Simulation summary

* (010)-oriented β-Ga2O3 with a hydroxylated surface, 5.8 terminal and 5.8 bridge-bonded OH per nm², reaction O-H* + InMe2(dmp) → O-InMe(dmp)* + CH4 (first ligand exchange; dmp = 3-dimethylaminopropyl), 1.37 nm² cell: HSE06-D3(BJ)//r2SCAN+rVV10 (remark: r2SCAN+rVV10 missed its lab check on barriers; a higher saddle may lie on the way; a lower path may exist; other bonds change too) Eb,rev referenced to the adsorbed products 1.69 eV
* a Si dangling bond (backed by two N and one O) near the interface of Si4O5N2 on Si(001), 1.9 Å into the amorphous Si4O5N2 from interface 1, total charge 0, reaction: Si• + H2O → Si-OH + H: RPBE (remark: one path at one site in one model; an end point may not be fully relaxed; more than one step, with one saddle converged; not checked against measurements) backward barrier 0.50 eV
* a Si dangling bond (backed by three O) near the interface of SiO2 on Si(001) (model 2), 2.6 Å into the amorphous SiO2 from interface 1, total charge 0, reaction: Si-H → bare Si + H on a nearby anion: HISS (remark: one path at one site in one model; the products have a lower arrangement; the same calculation in HSE06 missed its lab check) backward barrier 0.97 eV, EFS − EIS 2.96 eV
* near-interfacial V_O in an amorphous HfO2/SiO2 bilayer, both layers amorphous, 0.8 Å into the amorphous SiO2 from interface 1, total charge +2, reaction: H in the O vacancy + H on a nearby anion → the vacancy + H2: HISS (remark: one path at one site in one model; an end point may not be fully relaxed; may include a change elsewhere in the stack; more than one step, with one saddle converged; the products have a lower arrangement; not checked against measurements) backward barrier 1.09 eV
* otherwise H-covered GaN(000-1), reaction CH3* + H* → CH4(g) (recombinative desorption) at two neighbouring top atoms (N-CH3 and N-H), H on three top atoms in four, 1.05 nm² cell: RPBE//r2SCAN+rVV10 (remark: r2SCAN+rVV10 missed its lab check on barriers; a higher saddle may lie on the way; a spin crossing wasn't calculated; its electronic state is in doubt; the saddle covers only part of the step) Eb,rev referenced to the adsorbed products 0.46 eV
* defect-free O site near the all-amorphous interface of HfO2 on In3GaZn2O8, 5.5 Å into the amorphous HfO2 from interface 1, total charge +1, reaction: O-H → H on another O, sought towards the channel's middle: HISS (remark: one path at one site in one model; the products have a lower arrangement; not checked against measurements) backward barrier 0.24 eV, EFS − EIS 0.14 eV
* OH-terminated α-cristobalite SiO2(101), 4.9 single SiOH/nm², reaction O-Hf(NEtMe)3* + MeNH2 → O-Hf(NHMe)(NEtMe)2* + HNEtMe (co-reactant's ligand exchange; following O-H* + Hf(NEtMe)4 → O-Hf(NEtMe)3* + HNEtMe; the grafted Hf is bonded to one O and one OH of the surface), 1.63 nm² cell: rev-vdW-DF2//r2SCAN+rVV10 (remark: r2SCAN+rVV10 missed its lab check on barriers; a barrierless path may exist; a lower path may exist; other bonds change too) Eb,rev referenced to the adsorbed products 0.96 eV
* defect-free O site near the all-amorphous interface of HfO2 on InGaZnO4, 1.8 Å into the amorphous HfO2 from interface 2, total charge +1, reaction: O-H → H on another O, sought towards the channel's middle: r²SCAN (remark: one path at one site in one model; the products have a lower arrangement; not checked against measurements) backward barrier 0.12 eV, EFS − EIS 0.74 eV
* a Si dangling bond (backed by three O) near the interface of SiO2 on the polar faces of 4H-SiC, 4.6 Å into the amorphous SiO2 from interface 1, the Si face, (0001), of 4H-SiC against SiO2, total charge 0, reaction: Si-H + HCl → Si-Cl + H2: r²SCAN (remark: one path at one site in one model; the products have a lower arrangement; not checked against measurements) backward barrier 2.29 eV, EFS − EIS -0.76 eV
* bare bixbyite In2O3(111), ligand transfer O* + BBr3 → O-BBr2* + Br*, which hands Br to a top In atom (originally bonded to 5 O), 1.78 nm² cell: HSE06-D3(BJ)//r2SCAN+rVV10 (remark: not checked against measurements; a higher saddle may lie on the way; the barrier may be largely the molecule's release from another site; the ligand ends on another atom; the saddle covers only a later part of the step; the saddle covers only part of the step) barrier height for the reverse reaction 0.03 eV
* hydroxylated tetragonal SrTiO3(001), SrO-ended, with 3.3 OH that bridge two Sr and 3.3 lattice OH per nm², etch step *Sr + *OH + HF(g) + H2O(g) → *Sr-F + H2O(g) + H2O(g) (HF turning OH into H2O, with H2O as the proton's relay, with its F going to Sr), 1.21 nm² cell: ωB97M-V//r2SCAN+rVV10 (remark: not checked against measurements; a higher saddle may lie on the way; the saddle covers only a later part of the step; the saddle covers only part of the step; the saddle may be that of another motion; the surface is metastable, as it has a lower form) reverse barrier height referenced to the adsorbed products 0.06 eV
* a Ga dangling bond (backed by three As) near the interface of HfO2 on GaAs(110), 1.0 Å into the GaAs from interface 2, the lower (110) face of GaAs against HfO2, total charge +1, reaction: Ga-H + H on an anion → bare Ga + H2: HSE (remark: one path at one site in one model; not checked against measurements) backward barrier 0.50 eV
* threefold-coordinated Si atom with one dangling bond and three N neighbours, near the interface between Si3N4 and the polar faces of GaN, 1.0 Å into the amorphous Si3N4 from interface 2, the N face, (000-1), of GaN against Si3N4, total charge 0, reaction: Si• + H2 → Si-H + H: RPBE (remark: one path at one site in one model; the products have a lower arrangement; not checked against measurements) backward barrier 0.06 eV, EFS − EIS 0.57 eV
* hydroxylated m-HfO2(001) (7.6 bridging OH nm⁻²), reaction O-H* + TaCl5 → O-TaCl4* + HCl (first ligand exchange), 1.06 nm² cell: r2SCAN+rVV10 (remark: this method missed its lab check on barriers; a lower path may exist; other bonds change too) Eb,rev referenced to the adsorbed products 0.78 eV
* threefold-coordinated Si with back bonds to one Ge, one O and one Si near the interface of HfO2/SiO2 on Si-strained Si0.75Ge0.25(001), 0.6 Å into the Si0.75Ge0.25 from interface 1, the upper (001) face of Si0.75Ge0.25 against SiO2, total charge 0, reaction: Si• + NH3 → Si-NH2 + H: HISS (remark: one path at one site in one model; the bonds that change differ from those named; the released atom ends up bonded, not free; the products have a lower arrangement; not checked against measurements) backward barrier 0.36 eV
* regular Hf–O bond near the interface between amorphous InGa3Zn2O8 and amorphous HfO2 on top of it, 3.0 Å into the amorphous HfO2 from interface 1, total charge 0, reaction: Hf-O + H2O → Hf-OH + H-O: RPBE (remark: one path at one site in one model; a route with other bond changes is lower; may include a change elsewhere in the stack; the products have a lower arrangement; not checked against measurements) backward barrier 0.93 eV